DFT results

Task: estimate the dielectric-dependent PBE0 result for amorphous Ti0.6Zr0.4O2 on 3C-SiC (remark: a learned potential made the glass; this method failed its lab check).
Answer: theoretical insulator bandgap Eg 4.968 eV

Q: What does dielectric-dependent PBE0 give for an a-Nd0.9Al0.1O1.5/GaN gate stack (remark: a learned potential made the glass; 4f levels left out)?
A: The theoretical insulator bandgap Eg is 5.237 eV.

Task: estimate the dielectric-dependent PBE0 result for an a-Ti0.6Hf0.4O2/Si gate stack (remark: a learned potential made the glass; this method failed its lab check).
Answer: theoretical insulator bandgap Eg 4.914 eV

Q: What does dielectric-dependent PBE0 give for amorphous Al0.8Zr0.2O1.6 on 4H-SiC (remark: a learned potential made the glass)?
A: The theoretical insulator bandgap Eg is 6.920 eV.

Task: estimate the dielectric-dependent PBE0 result for an a-Si0.7Hf0.3O2/Ga2AsP gate stack (remark: a learned potential made the glass; this method failed its lab check).
Answer: theoretical insulator bandgap Eg 8.446 eV

Task: estimate the dielectric-dependent PBE0 result for an a-Sc0.7Mg0.3O1.35/SiGe3 gate stack (remark: a learned potential made the glass; this method failed its lab check).
Answer: theoretical insulator bandgap Eg 5.845 eV

Task: estimate the dielectric-dependent PBE0 result for an a-Ga0.9Sn0.1O1.55/GaN gate stack (remark: a learned potential made the glass).
Answer: theoretical insulator bandgap Eg 4.338 eV

Task: estimate the dielectric-dependent PBE0 result for an a-NdScO3/4H-SiC gate stack (remark: a learned potential made the glass; 4f levels left out).
Answer: theoretical insulator bandgap Eg 5.361 eV

Task: estimate the dielectric-dependent PBE0 result for amorphous Ga0.9In0.1O1.5 on 4H-SiC (remark: a learned potential made the glass).
Answer: theoretical insulator bandgap Eg 4.326 eV

Q: What does dielectric-dependent PBE0 give for an a-Zr0.6Ga0.4O1.1N0.47/4H-SiC gate stack (remark: a learned potential made the glass)?
A: The theoretical insulator bandgap Eg is 4.064 eV.

Task: estimate the dielectric-dependent PBE0 result for an a-Mg0.7P0.3O1.45/4H-SiC gate stack (remark: a learned potential made the glass).
Answer: theoretical insulator bandgap Eg 7.620 eV

Task: estimate the dielectric-dependent PBE0 result for an a-Al2Sr2O5/GaN gate stack (remark: a learned potential made the glass).
Answer: theoretical insulator bandgap Eg 6.144 eV

Task: estimate the dielectric-dependent PBE0 result for an a-Al0.5Ta0.5O1.71N0.19/ML MoSe2 gate stack (remark: a learned potential made the glass; this method failed its lab check).
Answer: theoretical insulator bandgap Eg 5.343 eV

Task: estimate the dielectric-dependent PBE0 result for amorphous Ga0.7Zr0.3O1.65 on 4H-SiC (remark: a learned potential made the glass).
Answer: theoretical insulator bandgap Eg 5.302 eV

Q: What does dielectric-dependent PBE0 give for amorphous Ba0.9Ti0.1O1.1 on GaN (remark: a learned potential made the glass)?
A: The theoretical insulator bandgap Eg is 4.165 eV.

Q: What does dielectric-dependent PBE0 give for an a-Y0.9Al0.1O1.5/GaN gate stack (remark: a learned potential made the glass)?
A: The theoretical insulator bandgap Eg is 5.843 eV.

Task: estimate the dielectric-dependent PBE0 result for amorphous Sm0.6Al0.4O1.5 on 4H-SiC (remark: a learned potential made the glass; 4f levels left out).
Answer: theoretical insulator bandgap Eg 6.022 eV

Task: estimate the dielectric-dependent PBE0 result for an a-Ta0.9Be0.1O2.35/GaN gate stack (remark: a learned potential made the glass).
Answer: theoretical insulator bandgap Eg 5.465 eV

Q: What does dielectric-dependent PBE0 give for amorphous Si1O1.45N0.36 on monolayer WS2 (remark: a learned potential made the glass; this method failed its lab check)?
A: The theoretical insulator bandgap Eg is 7.396 eV.

Q: What does dielectric-dependent PBE0 give for an a-La0.7Si0.3O1.41N0.16/GaN gate stack (remark: a learned potential made the glass)?
A: The theoretical insulator bandgap Eg is 5.332 eV.

Task: estimate the dielectric-dependent PBE0 result for an a-Ti0.7Al0.3O1.35N0.34/GaN gate stack (remark: a learned potential made the glass).
Answer: theoretical insulator bandgap Eg 3.797 eV

Q: What does dielectric-dependent PBE0 give for an a-Ta0.7In0.3O2.2/4H-SiC gate stack (remark: a learned potential made the glass)?
A: The theoretical insulator bandgap Eg is 5.412 eV.

Task: estimate the dielectric-dependent PBE0 result for an a-ZrO2/4H-SiC gate stack (remark: a learned potential made the glass).
Answer: theoretical insulator bandgap Eg 5.448 eV

Task: estimate the dielectric-dependent PBE0 result for an a-SiO2/SiGe3 gate stack (remark: a learned potential made the glass; this method failed its lab check).
Answer: theoretical insulator bandgap Eg 9.830 eV